Simulation summary

WC gives rhombohedral SrAg4PBi [R3m, no. 160] an electronic density of states near the Fermi level (within about 0.2 eV) of 0.195 states/eV per atom.

r2SCAN+rVV10 predicts that orthorhombic WMo3Se8 [Pmm2, no. 25] has a hole effective mass (harmonic mean over directions) of 0.912 m_0.

GGA-PBE gives orthorhombic Li2TaNbO6 [Amm2, no. 38] a hole effective mass (harmonic mean over directions) of 3.202 m_0.

MS2 predicts that orthorhombic Cs2CdSnBr5Cl [Amm2, no. 38] has a calculated direct band gap of 1.655 eV.

MACE-MPA-0 (machine-learned potential) predicts that trigonal Ba3PbTa2O9 [P-3m1, no. 164] has a bulk modulus B_0 of 110 GPa.

r²SCAN predicts that NiCu2Al [F-43m] (at 6 GPa) has a calculated energy gap of 0.0 eV.

optB88-vdW predicts that cubic Laves phase TiCo2 (+3% uniaxial strain along [001], other dimensions held) (remark: doubtful: it includes the strain energy of another functional's geometry) has an E_strain of -0.023 meV atom⁻¹.

GGA-PBE gives tetragonal Y2TiAlO6 [P4/mmm, no. 123] a mean atomic volume of 11 Å³/atom.

GGA-PBEsol gives cubic Ru2CoSn [Fm-3m, no. 225] a magnetic moment of 0.7 μ_B/atom.

Tersoff (force field) gives Ge3Si [P-4m2] (+3% shear strain between [100] and [001]) (remark: without LO-TO splitting) a highest-frequency Γ mode without LO–TO splitting of 437 cm-1.

GGA-PBEsol gives beta-Ge3N4 [P63/m] a unit-cell edge length a of 8.094 Å, a c lattice constant of 3.098 Å, a density of 5.176 g/cm^3, a mean distance to the closest neighbouring atom of 1.846 Å and a shortest Ge–X distance (X any atom) of 1.843 Å. In experiments on Ge3N4 (P63/m), a = 8.038, c = 3.074 Å (β). In experiments on Ge3N4 (rhombohedral, R-3), the density is 5.25 g/cm³ (pycnometry).

SCAN gives a sheet of In2SeS a lowest Γ-point phonon frequency excluding acoustic modes (imaginary reported as negative) of 42.80 cm-1.